| Crystal | System | Method | Remark | Core-level Hf 4f7/2 binding energy (from the vacuum level of the adsorbate-free surface, calibrated to one measured line) [eV] |
|---|---|---|---|---|
| amorphous HfO2 with 6.7 OH groups/nm² | surface Hf atom (bonded to 6 O, and to F of the adsorbate; 3.1 Å below the adsorbate-free surface's top heavy atom) beside intact adsorbed CF2, coverage 0.84 × 10¹⁴ cm⁻² | HSE06 ΔSCF on r²SCAN+rVV10 geometries | its lab check passed, but had no case like this; one small patch, and a learned potential made the glass; partly dissociated, with a bond stretched by over 18%; its calibration, in a metal, may not carry over; at best metastable, as a reacted form is lower; a bond of the surface opens; less sure for a transition metal in a compound | 20.97 |